DFT results

crystal & space group & case & functional & remark & result \\
\hline
monoclinic ZrO$_2$ & - & vacancy–F defect pair ($\mathrm{Va_{Zr}}$–$\mathrm{F_{O}}$), charge -3, on the O site with 3 Zr at 2.05 to 2.16 Å, atom: Zr with 6 O at 2.06 to 2.25 Å and 1 F at 2.18 Å, 2.2 Å from the defect & PBEsol ΔSCF on r2SCAN geometries & such values missed their lab check, which had only other elements & ΔBE(Zr 3d) vs. defect-free bulk -0.34 eV \\
orthorhombic Hf0.5Zr0.5O2(100) on amorphous SiO2 & - & Zr atom (bonded to 7 O at 1.97 to 2.67 Å; 2.6 Å from the defect's centre; 1.2 Å into the orthorhombic Hf0.5Zr0.5O2 from the interface) at interstitial H (charge +1; 0.4 Å into the orthorhombic Hf0.5Zr0.5O2 from the interface) in a stack & PBEsol ΔSCF on HSE06 geometries & atoms' shifts narrowly missed their lab check; one small model of the interface; the alloy is an ordered stand-in & defect-induced shift in the Zr 3d binding energy of the same atom 0.40 eV; Zr 3d chemical shift due to initial-state effects, relative to the same atom in the defect-free system 0.40 eV; core-hole screening contribution to the Zr 3d shift with respect to the same atom in the absence of the defect 0.00 eV \\
HfZrO4 & Pc & C on O's site next to F on O's site, polar orthorhombic phase, Hf and Zr in alternate (001) planes, charge +1, on the O site with 2 Zr at 2.04 to 2.16 Å and 1 Hf at 2.13 Å and the O site with 2 Hf at 2.04 to 2.13 Å and 1 Zr at 2.17 Å, atom: Zr with 5 O at 2.06 to 2.14 Å, 1 C at 2.15 Å and 1 F at 2.46 Å, 2.2 Å from the defect & PBEsol ΔSCF on r2SCAN geometries & such values missed their lab check, which had only other elements & ΔBE(Zr 3d) vs. defect-free bulk -0.61 eV \\
orthorhombic Hf0.5Zr0.5O2 between W(001) electrodes with 6.0 more O per nm² & - & Zr atom (bonded to 7 O at 2.08 to 2.25 Å and 1 H at 2.38 Å; bonded to the added H; 2.7 Å into the orthorhombic Hf0.5Zr0.5O2 from the electrode's outer plane that the polarization points towards) at interstitial H (0.4 Å outside the electrode's outer plane that the polarization points towards) in a stack & PBEsol ΔSCF on r2SCAN geometries & atoms' shifts narrowly missed their lab check; one small model of the interface; the stack has a lower, rebuilt form; without the defect, a final state screened by an electron from the metal, up to 1 eV under the poorly screened one; a final state screened by an electron from the metal, up to 1 eV under the poorly screened one & defect-induced shift in the Zr 3d binding energy of the same atom 0.21 eV; Zr 3d chemical shift due to initial-state effects, relative to the same atom in the defect-free system 0.15 eV; core-hole screening contribution to the Zr 3d shift with respect to the same atom in the absence of the defect 0.06 eV \\
Pt(111)/amorphous ZrO$_2$/Pt(111) stack & - & Zr atom (bonded to 6 O at 2.00 to 2.27 Å; 3.9 Å into the amorphous ZrO2 from the electrode's outer plane) in a stack & LAK ΔSCF on r2SCAN geometries & atoms' shifts narrowly missed their lab check; one small model of the interface; the shift's zero is unsure by a few tenths of an eV & Zr 3d BE shift (reference: mean peak position in amorphous ZrO$_2$, 3–5.5 Å from the metal) 0.07 eV \\
TiN(001)/a-ZrO$_2$/TiN(001) MIM structure with 5.2 added oxygen atoms per nm² & - & Zr atom (bonded to 7 O at 1.99 to 2.79 Å; bonded to the added O; 3.6 Å into the amorphous ZrO2 from the electrode's outer plane) at interstitial O (1.7 Å into the amorphous ZrO2 from the electrode's outer plane) in a stack & LAK ΔSCF on r2SCAN geometries & atoms' shifts narrowly missed their lab check; one small model of the interface; includes a wider rearrangement of the stack; atoms move off their sites; without the defect, a final state screened by an electron from the metal, up to 1 eV under the poorly screened one & defect-induced shift in the Zr 3d binding energy of the same atom -0.25 eV \\
amorphous ZrO2 on amorphous SiO2 & - & Zr atom (bonded to 5 O at 1.98 to 2.16 Å; 0.9 Å into the amorphous ZrO2 from the interface) in a stack & PBEsol ΔSCF on HSE06 geometries & atoms' shifts narrowly missed their lab check; one small model of the interface & Zr 3d core-level shift with respect to the mean binding energy in the a-ZrO$_2$ interior 0.21 eV; initial-state shift ΔE$_B$ of the Zr 3d level relative to its mean in the interior of the amorphous ZrO$_2$ 0.00 eV; final-state screening component of the Zr 3d XPS shift from the mean line in the bulk-like region of the amorphous ZrO$_2$ 0.21 eV \\
orthorhombic Hf0.5Zr0.5O2(100) on amorphous Al2O3 & - & Zr atom (bonded to 7 O at 1.99 to 2.53 Å; 1.1 Å into the orthorhombic Hf0.5Zr0.5O2 from the interface) in a stack & HSE06 ΔSCF & atoms' shifts narrowly missed their lab check; one small model of the interface; the alloy is an ordered stand-in & ΔE$_B$(Zr 3d) relative to the average in the orthorhombic Hf$_{0.5}$Zr$_{0.5}$O$_2$ interior -0.06 eV \\
ZrO$_2$-on-SiO$_2$ dielectric stack on the (001) surface of silicon & - & Zr atom (bonded to 8 O at 2.09 to 2.48 Å; 2.2 Å into the amorphous ZrO2 from the SiO2/ZrO2 interface nearest the channel's upper face) in a stack & HSE06 ΔSCF & atoms' shifts narrowly missed their lab check; one small model of the interface; a final state kept from drawing electrons into an empty level & Zr 3d core-level shift with respect to the mean binding energy in the a-ZrO$_2$ interior 0.32 eV \\
a-ZrO$_2$ on a-Al$_2$O$_3$ & - & Zr atom (bonded to 5 O at 2.05 to 2.42 Å; 2.4 Å from the defect's centre; 2.0 Å into the amorphous ZrO2 from the interface) at an O vacancy (charge +1; spin moment 1 μB; 3.1 Å into the amorphous ZrO2 from the interface) in a stack & PBEsol ΔSCF on HSE06 geometries & atoms' shifts narrowly missed their lab check; one small model of the interface; the mean of any spin-split line; includes a wider rearrangement of the stack & defect-induced shift in the Zr 3d binding energy of the same atom -0.58 eV \\
alpha-quartz SiO2 & P3221 & S on O's site next to Zr on Si's site, charge 0, atom: Zr with 3 O at 1.93 to 1.94 Å and 1 S at 2.40 Å, part of the defect & PBEsol ΔSCF on r2SCAN geometries & such values missed their lab check, which had only other elements & Zr 3d core-level binding energy shift relative to substitutional Zr on the Si site in charge state 0 -0.31 eV \\
TiN(111)/orthorhombic Hf$_{0.5}$Zr$_{0.5}$O$_2$/TiN(111) stack with 5.6 additional O atoms per nm² & - & Zr atom (bonded to 6 O at 2.05 to 2.31 Å; 2.2 Å from the defect's centre; 2.8 Å into the orthorhombic Hf0.5Zr0.5O2 from the electrode's outer plane that the polarization points away from) at an O vacancy (1.3 Å outside the electrode's outer plane that the polarization points away from) in a stack & PBEsol ΔSCF on r2SCAN geometries & atoms' shifts narrowly missed their lab check; one small model of the interface; the oxide has a head-to-head domain wall; without the defect, a final state screened by an electron from the metal, up to 1 eV under the poorly screened one; a final state screened by an electron from the metal, up to 1 eV under the poorly screened one & defect-induced shift in the Zr 3d binding energy of the same atom -0.41 eV; Zr 3d chemical shift due to initial-state effects, relative to the same atom in the defect-free system -0.23 eV; core-hole screening contribution to the Zr 3d shift with respect to the same atom in the absence of the defect -0.18 eV \\